First-principles data

When the band of the Mo-Cl stretch of Cl bonded to Mo (one mode per cell) at the reacting site after the step O-MoCl3(OH)* + H2O → O-MoCl2(OH)2* + HCl (earlier: MoCl5 binds at O-H and loses Cl as HCl, then H2O replaces the grafted group's Cl with OH, releasing HCl) on hydroxylated α-cristobalite SiO2(101) (single silanols, 4.9 OH/nm²) (computational cell 1.6 nm² in area) is calculated with r2SCAN+rVV10 (remark: not checked against measurements; the product may have lower forms), the infrared band strength per cell for out-of-plane polarisation is 26 km/mol.